First-principles data

r2SCAN with HSE06's shift gives amorphous Sb–Te–Se (27 at.% Sb, 35 at.% Te and 38 at.% Se) a calculated Tauc gap energy ET of 1.055 eV and an index of refraction (n) for 1550 nm light of 3.637.
r2SCAN+SOC gives ScFe4Al8 in I4/mmm, no. 139 an orbital moment μL of Sc for spins parallel to the c axis of -0.012 Bohr magnetons, an orbital moment μL of Fe for spins parallel to the c axis of 0.047 Bohr magnetons, an orbital moment μL of Sc for spins parallel to the a axis of -0.008 Bohr magnetons and an orbital moment μL of Fe for spins parallel to the a axis of 0.045 Bohr magnetons.
r2SCAN with HSE06 band edges gives niobium substituting for molybdenum in double perovskite strontium magnesium molybdenum oxide in I4/m, no. 87 (in the growth that favours it most) a defect formation energy at mid-gap of 0.46 eV.
r2SCAN+rVV10 predicts that Ba2Rh in P6_3mc, no. 186 has a net spin moment of 0.00 μB per atom.
r²SCAN predicts that SrIrF6 in C2/m, no. 12 has an Ir-site Vzz of -39.8 ×10²¹ V/m² and an Ir-site field-gradient asymmetry parameter of 0.05.
r²SCAN gives La3Mg3AuTl2 in P-62m, no. 189 an Au-site Vzz of -6.97 ×10²¹ V/m², an Au-site field-gradient asymmetry parameter of 0.00, an Au quadrupolar coupling constant CQ (absolute value) of 92.2 MHz and a highest Au NQR frequency of 46.1 MHz.
r2SCAN+rVV10 gives tetragonal AlGaAs2(001) [zincblende (100)]/cubic GaAs(100), fit 2 a work of separation of 2.57 J/m².
r²SCAN gives CrMnRh2 in Cmmm, no. 65 an E_hull of 3 meV/atom.
r2SCAN+rVV10 gives orthorhombic MgSiN2(120)/rhombohedral Ga3PO7(11-20) a work of separation of 2.61 J/m² and a dipole-induced potential shift at the interface of -0.51 eV.
r2SCAN+U+rVV10 predicts that K2EuCuCl6 in P-1 has a saturation magnetisation μ_0M_s of 0.27 T and a spin polarization of the density of states at the Fermi level of 100 %.
r²SCAN predicts that Y3PtZn3Ge2 in P-62m, no. 189 has a Pt-site Vzz of 3.95 ×10²¹ V/m² and a Pt-site field-gradient asymmetry parameter of 0.00.
r2SCAN+SOC gives Ni2W(CN)8 in I4/mcm, no. 140 (remark: The undoped crystal's own electrons and holes change the coefficient by 10 μV/K or more up to 10¹⁸ per cm³ at 900 K, and the second set's often at heavier doping and lower temperature too. Those values hang on the gap, and on giving electrons and holes the same relaxation time. r2SCAN usually makes a gap too narrow) an intrinsic conductivity per unit relaxation time (σ/τ) at T = 900 K of 0.0034 ×10¹⁸ per Ω m s.
r²SCAN gives Hf3Mn2Au in P4/mmm, no. 123 a Néel transition temperature of 1040 K, a mean-field ordering temperature of 1420 K, a Weiss temperature of 1310 K and a magnon bandwidth of 549 meV.
r2SCAN+SOC predicts that Sc5TiZn4 in P4/mmm, no. 123 has a magnetocrystalline anisotropy coefficient of 0.0064 MJ/m³ and an anisotropy energy E_ani of 0.0077 meV per magnetic atom.
r²SCAN gives amorphous Al2O3 on Ge (remark: a learned potential made the glass; this method failed its lab check) a gate dielectric density of 3.015 g/cm³ and an optical dielectric constant of the insulator of 2.713.
r2SCAN+rVV10 gives Ba4AgSbI2 in P2/m, no. 10 a D(EF) with spin-orbit interaction of 0.54 per eV per atom.
r²SCAN gives Sr2PtSi3 in P6/mmm, no. 191 a Pt-site Vzz of 42.8 ×10²¹ V/m², a Pt-site field-gradient asymmetry parameter of 0.00 and a Si-site field-gradient asymmetry parameter of 0.15.
r2SCAN with HSE06 band edges predicts that W on La's site in RbLaW2O8 in C2/m has a zero-phonon transition energy for hole capture by the q = +2 defect of 3.06 eV, an E_rel (h⁺ capture at q = +2) of 0.99 eV, a mean energy of the phonons coupled to hole capture by a centre of charge +2 of 75 meV, a Huang–Rhys factor (lower bound) for hole capture in the +2 charge state of 13.2, a classical barrier height Eb for nonradiative h⁺ capture at q = +2 of 1.08 eV and a PL peak position for radiative hole capture by the +2 charge state of 2.07 eV.
r²SCAN gives fergusonite-type neodymium orthotantalate a hole effective mass including the polaron correction of 7.1 m_0.
r²SCAN predicts that LaIrCuGa2 in P4/nmm, no. 129 has an Ir-site Vzz of 22.0 ×10²¹ V/m² and an Ir-site field-gradient asymmetry parameter of 0.00.
r2SCAN+SOC predicts that free holes in Nb3TeCl7 in P-3m1, no. 164 (remark: The undoped crystal's own electrons and holes change the coefficient by 10 μV/K or more up to 10¹⁸ per cm³ at 600 K and up to 10²⁰ at 900 K, and the second set's often at heavier doping and lower temperature too. Those values, of which some even have their sign reversed, hang on the gap, and on giving electrons and holes the same relaxation time. r2SCAN usually makes a gap too narrow. HSE06 gives these bands a gap of 1.57 eV; The holes are so heavy that they may hop rather than move in bands, which the calculation assumes) has a thermopower at 900 K for a doping level of 1e+18 cm⁻³ of -142 uV/K and a thermopower at 900 K for a doping level of 1e+19 cm⁻³ of 105 uV/K.
r²SCAN predicts that Ir-193 Moessbauer spectrometry of Y4RhIr2 in R-3m, no. 166 has a quadrupole splitting ΔEQ of Ir of -0.14 mm/s, an Ir-site Vzz of -0.90 ×10²¹ V/m² and an Ir-site field-gradient asymmetry parameter of 0.00.
r2SCAN with HSE06 band edges gives tungsten substituting for tantalum in BiTa7O19 in P-6c2, no. 188 (site 2c at 1/3 2/3 0) a PL FWHM (300 K, hole capture, initial charge 0) of 0.61 eV.
r2SCAN shifted to the HSE06 gap gives InB4O7 in Pmn21 a direct optical absorption coefficient α at λ = 589 nm of 11 per μm and a photovoltaic efficiency limit of a 0.5 μm film from direct optical transitions of 14.7 %.
r²SCAN predicts that a neutral Zn vacancy in PrNiZn in P-62m (Zn-rich) (remark: ends as Ni on Zn's site, 2.9 Å from a vacancy of Ni) has a change in net magnetisation with 4f moments omitted of 0.0 Bohr magnetons.
r²SCAN gives Fe2Ni5Ir in Pbam an Ir-site Vzz of 4.22 ×10²¹ V/m², an Ir-site field-gradient asymmetry parameter of 0.87, an Ir quadrupolar coupling constant CQ (absolute value) of 83.3 MHz and a highest Ir NQR frequency of 46.6 MHz.
r²SCAN gives LaY2In2 in P-1 a La-site Vzz of -5.40 ×10²¹ V/m², a La-site field-gradient asymmetry parameter of 0.43, a La quadrupolar coupling constant CQ (absolute value) of 26.9 MHz and a highest La NQR frequency of 5.66 MHz.
r2SCAN+SOC predicts that ordered VFeCoGa0.5Al0.5 in P-4m2, no. 115 has an orbital moment μL of Fe for spins parallel to the c axis of 0.029 Bohr magnetons and an orbital moment μL of Fe with magnetisation parallel to [1 −1 0] of 0.029 Bohr magnetons.
r2SCAN+rVV10 with HSE06 band edges gives the cubic Si(100)/tetragonal InGaAs2(001) [zincblende (100)] heterojunction (remark: this method missed its lab check) a valence band offset ΔEv (positive if lower in InGaAs2) of 0.08 eV and a conduction band offset ΔEc (positive if lower in InGaAs2) of 0.64 eV.
r2SCAN with hybrid band edges predicts that an a-ScO1.29N0.14 gate dielectric on GaN (remark: a learned potential made the glass; this method failed a lab check: barrier for electrons) has a conduction-band offset ΔEc (ScO1.29N0.14 relative to GaN) of 1.486 eV.
r2SCAN+SOC predicts that CrZrSe3 in R-3, no. 148 has a magnetocrystalline anisotropy coefficient of -0.073 MJ/m³ and an anisotropy energy E_ani of -0.052 meV per magnetic atom.
r2SCAN+U predicts that NiIrF6 in P-31c has a calculated band gap with SOC of 0.52 eV.